Computed values

| Crystal | Case | Theory | Remark | Result |
|---|---|---|---|---|
| thermal ALD of NiSi2 on Si-terminated NiSi2(111) from Ni(CH2CHCH2)Cp, then Si2Cl6, then H2 | doses: 10 Pa for 2 s then 100 Pa for 10 s then 100 Pa for 10 s, with 5 s purges | a mean-field microkinetic model on rev-vdW-DF2 (worse than guessing on published processes) | this model missed its lab check; growth from the precursor alone may be false; the model has no sink for the precursor's carbon, so any that stays limits growth; saturation is unsure, as dense layers rebuild the surface; self-limited growth, off the film's composition, with solid C favoured | net Ni GPC at 400 °C 1.1 atoms/nm²; net Si GPC at 400 °C 0.42 atoms/nm² |
| thermal ALD of NiSi on Ni/Si-terminated NiSi(111) from Ni(CH2CHCH2)Cp, then SiH3CH3 | doses: 10 Pa for 2 s then 100 Pa for 10 s, with 5 s purges | a mean-field microkinetic model on rev-vdW-DF2 (worse than guessing on published processes) | this model missed its lab check; the model has no sink for the precursor's carbon, so any that stays limits growth; no growth of NiSi, with solid C favoured; that may be false, as this functional puts deposition too far uphill; not yet steady | net Ni GPC at 100 °C 0.00 atoms/nm²; net Si GPC at 100 °C 0.00 atoms/nm²; net Ni GPC at 200 °C 0.0084 atoms/nm²; net Si GPC at 200 °C 0.00 atoms/nm²; net Ni GPC at 300 °C 0.0067 atoms/nm²; net Si GPC at 300 °C 0.013 atoms/nm² |
| thermal atomic layer deposition of Ni₂Si on the Ni-terminated (100) surface of δ-Ni₂Si (lattice parameters b < a < c) by sequential exposure to Ni(PF₃)₄ and SiH₂Cl₂ | doses: 10 Pa for 2 s then 100 Pa for 10 s, with 5 s purges | a mean-field microkinetic model on r²SCAN+rVV10//rev-vdW-DF2 (worse than guessing on published processes) | this model missed its lab check; growth from the precursor alone may be false; some by-products' volatility is assumed; unlimited, CVD-like growth from an endless supply of gas, off the film's composition | net Ni GPC at 100 °C 0.37 atoms/nm²; net Si GPC at 100 °C 0.72 atoms/nm²; net Ni GPC at 200 °C 1.9 atoms/nm²; net Si GPC at 200 °C 3.9 atoms/nm²; net Ni GPC at 300 °C 1.1 atoms/nm²; net Si GPC at 300 °C 2.1 atoms/nm² |